First-principles data

formula; symmetry; system; method; remark; result
interstitial In atom in borosilicate glass with a B:Si ratio of 4:15; -; in the 0 charge state, mean over the most stable site of each cell; DD-PBE0 on r2SCAN geometries; "not checked against measurements; the glass is a bond-switching model"; incorporation energy relative to an isolated In atom 0.02 eV
single interstitial Re atom in a-Ta4N5; -; relaxation started from the biggest holes in the network, averaged over sites; PBEsol on r2SCAN geometries; "not checked against measurements; a learned potential made the glass; the glass settled further at some sites"; solution energy relative to bulk Re 1.46 eV
single interstitial Ru atom in a-Ga2O3; -; charge q = +1, EF − E_VBM = Eg/2, mean of the per-cell minimum-energy sites; HSE06 on r2SCAN geometries; "not checked against measurements; a learned potential made the glass; an electronic state is unsure"; incorporation energy relative to an isolated Ru atom -4.46 eV
TiN; Fm-3m, no. 225; Cl bound to the N vacancy, Cl with 6 Ti and 12 N neighbors, incl. vacancy formation, μ_Cl from HCl with H2 released, μ_N from pure N; RPBE on rescaled r2SCAN geometries; not checked against measurements; "heat of solution without zero-point correction 4.97 eV; zero-point-corrected dissolution energy (zero-point term from r²SCAN) 4.99 eV"
Ta4N3; I4/mmm, no. 139; Al interstitial defect, alloy with an ordered atomic arrangement; r²SCAN; not checked against measurements; solution energy of Al relative to bulk Al 6.03 eV
OSG network (SiCOH) of composition Si32C16O48H32 whose bridging units are 25% CH2; -; one triplet O2 molecule, at the minimum-energy site of one simulation cell, centre 2.69 Å from the closest atom of the guest-free glass, closest contact O···H = 2.76 Å; r2SCAN on r2SCAN+rVV10 geometries; "not checked against measurements; the glass is a bond-switching model; the search can miss sites where the gas takes an electron or reacts"; solution energy (relative to the free gas, negative if bound) -0.08 eV
ZrC; Fm-3m, no. 225; Ru on the Zr site; r²SCAN; not checked against measurements; solution energy of Ru relative to bulk Ru and bulk Zr 4.39 eV
porous organosilicate glass (SiCOH) with a CH3:Si ratio of 2:3 (Si27C18O45H54 model); -; one Ar atom, at the minimum-energy site of one simulation cell, centre 2.83 Å from the closest atom of the guest-free glass, closest contact Ar···H = 2.98 Å; rev-vdW-DF2 on r2SCAN+rVV10 geometries; "not checked against measurements; the glass is a bond-switching model"; solution energy (relative to the free gas, negative if bound) -0.19 eV
single interstitial Mg atom in a-GeO2; -; charge q = +2, EF − E_VBM = Eg/2, mean of the per-cell minimum-energy sites; PBEsol on r2SCAN geometries; "not checked against measurements; a learned potential made the glass"; "solution energy relative to bulk Mg -3.58 eV; incorporation energy relative to an isolated Mg atom -5.29 eV"
P-doped silica glass (PSG, atomic P/Si = 1/8, Si32P4O74 supercell); -; one HCl molecule, at the minimum-energy site of one simulation cell, centre 3.22 Å from the closest atom of the guest-free glass, closest contact H···O = 1.96 Å; rev-vdW-DF2 on r2SCAN+rVV10 geometries; "not checked against measurements; the glass is a bond-switching model; for the intact gas, which may also react with the glass"; solution energy (relative to the free gas, negative if bound) -0.44 eV
TiAl3; I4/mmm; Cu on Al's site, the lowest of the inequivalent sites, rich limits set by the pure elements or spontaneous vacancies, ignoring other compounds; PBEsol on r2SCAN geometries; not checked against measurements; "defect formation energy of dissolved Cu, Ti-rich chemical potentials, bulk Cu reference 0.17 eV; defect formation energy of dissolved Cu, Al-rich chemical potentials, bulk Cu reference 0.71 eV"
TiC; Fm-3m, no. 225; Cu on the C site; RPBE on r2SCAN geometries; not checked against measurements; Cu impurity formation energy, referenced to bulk Cu and diamond 3.15 eV
MoSi2; I4/mmm, no. 139; Ag interstitial defect; RPBE on r2SCAN geometries; "not checked against measurements; may not be converged with the cell's size"; solution energy of Ag relative to bulk Ag 6.39 eV
extra Pb atom in porous organosilicate glass (SiCOH) with two methyl groups to three Si; -; charge q = +1, EF − E_VBM = Eg/2, mean of the per-cell minimum-energy sites; r²SCAN; "not checked against measurements; the glass is a bond-switching model"; "solution energy relative to bulk Pb 2.01 eV; incorporation energy relative to an isolated Pb atom -0.80 eV"
ZrB2; P6/mmm, no. 191; Cu on the Zr site; PBEsol on r2SCAN geometries; "not checked against measurements; may not be converged with the cell's size"; solution energy of Cu relative to bulk Cu and bulk Zr 5.08 eV
normal-density amorphous SiO2 generated by bond switching; -; one N2 molecule, at the minimum-energy site of one simulation cell, centre 3.25 Å from the closest atom of the guest-free glass, closest contact N···O = 3.13 Å; r2SCAN on r2SCAN+rVV10 geometries; "not checked against measurements; the glass is a bond-switching model"; solution energy (relative to the free gas, negative if bound) -0.08 eV
Cu; Fm-3m; interstitial O, most stable site, O next to 6 Cu, O taken from H2O with release of H2; r²SCAN; this method missed its lab check on heats of solution; "heat of solution without zero-point correction 2.55 eV; ZPE-corrected solution energy 2.33 eV"
TaSi2; P6222, no. 180; Ni on the Ta site, chemical potentials bounded by the elemental phases or spontaneous vacancy formation, competing compounds not considered; optB86b-vdW on r2SCAN geometries; not checked against measurements; "defect formation energy of dissolved Ni, Ta-rich chemical potentials, bulk Ni reference 2.14 eV; defect formation energy of dissolved Ni, Si-rich chemical potentials, bulk Ni reference 0.78 eV"
CuAl2; I4/mcm, no. 140; Br interstitial defect, ground-state configuration, 4 Al and 4 Cu around Br, matrix Al forced out of lattice positions, Br supplied by HBr with loss of H2; r²SCAN; "not checked against measurements; the small cell strains the interstitial, raising its energy"; "heat of solution without zero-point correction 3.09 eV; ZPE-corrected solution energy 3.09 eV"
V2N; P-31m, no. 162; Al on the vanadium site; PBEsol on r2SCAN geometries; not checked against measurements; solution energy of Al relative to bulk Al and bulk V 1.28 eV
amorphous SiOC (9 at.% C, no H, modeled as Si42C10O64); -; one CO molecule, at the minimum-energy site of one simulation cell, centre 3.15 Å from the closest atom of the guest-free glass, closest contact C···O = 2.96 Å; r2SCAN+rVV10; "not checked against measurements; the glass is a bond-switching model; for the intact gas, which may also react with the glass"; "solution energy (relative to the free gas, negative if bound) -0.32 eV; zero-point energy (ZPE) contribution to the energy of solution 0.03 eV"
an extra Bi atom in fluorosilicate glass (SiOF) with 7% F; -; charge -1, Fermi level at mid-gap, mean over cells' lowest sites; PBEsol on r2SCAN geometries; "not checked against measurements; the glass is a bond-switching model"; "solution energy relative to bulk Bi 5.13 eV; incorporation energy relative to an isolated Bi atom 2.23 eV"
RhAl; Pm-3m, no. 221; C bound to the Rh vacancy, C with 4 Al and 1 Rh neighbors, incl. vacancy formation, μ_C from CH4 with H2 released, μ_Rh from pure Rh; r2SCAN+rVV10 on rescaled r2SCAN geometries; not checked against measurements; "heat of solution without zero-point correction 6.43 eV; zero-point-corrected dissolution energy (zero-point term from r²SCAN) 5.86 eV"
TaC; Fm-3m; N trapped at a vacancy of Ta, N next to 5 Ta, host C displaced off the lattice sites, including the vacancy's formation, N taken from NH3 with release of H2, removed Ta referred to the pure element; RPBE on rescaled r2SCAN geometries; not checked against measurements; "heat of solution without zero-point correction 5.57 eV; zero-point-corrected dissolution energy (zero-point term from r²SCAN) 5.15 eV"
single interstitial Mo atom in a-TiO2; -; charge q = +6, EF − E_VBM = Eg/2, mean of the per-cell minimum-energy sites; DD-PBE0 on r2SCAN geometries; "not checked against measurements; a learned potential made the glass"; incorporation energy relative to an isolated Mo atom -10.73 eV
an extra Co atom in amorphous GeSe2; -; charge +2, Fermi level at mid-gap, mean over cells' lowest sites; r²SCAN; "not checked against measurements; a learned potential made the glass; the guest binds to a flaw of the glass in some cells"; "solution energy relative to bulk Co 0.92 eV; incorporation energy relative to an isolated Co atom -3.71 eV"
single interstitial Co atom in a-CaMgSi2O6; -; charge q = +2, EF − E_VBM = Eg/2, mean of the per-cell minimum-energy sites; DD-PBE0 on r2SCAN geometries; "not checked against measurements; a learned potential made the glass"; incorporation energy relative to an isolated Co atom -4.17 eV
Ta2N; P-31m, no. 162; Al on the Ta site; PBEsol on r2SCAN geometries; not checked against measurements; solution energy of Al relative to bulk Al and bulk Ta 1.37 eV
Ti; P63/mmc, no. 194; substitutional Ag atom; r²SCAN; not checked against measurements; solution energy of Ag relative to bulk Ag 0.33 eV
Al3Sc; Pm-3m, no. 221; Mn on the Sc site; PBEsol on r2SCAN geometries; not checked against measurements; solution energy of Mn relative to bulk Mn and bulk Sc 2.16 eV
interstitial metal impurity, La, in hydrogenated amorphous Si with 10 at.% H; -; charge q = +3, EF − E_VBM = Eg/2, mean of the per-cell minimum-energy sites; r2SCAN+rVV10 on r2SCAN geometries; "not checked against measurements; a learned potential made the glass; the glass settled further in some cells"; "solution energy relative to bulk La -1.11 eV; incorporation energy relative to an isolated La atom -5.33 eV"
a-Al2O3; -; one Ar atom, at the minimum-energy site of one simulation cell, centre 2.37 Å from the closest atom of the guest-free glass, closest contact Ar···Al = 2.71 Å; rev-vdW-DF2 on r2SCAN+rVV10 geometries; "not checked against measurements; a learned potential made the glass"; solution energy (relative to the free gas, negative if bound) 0.95 eV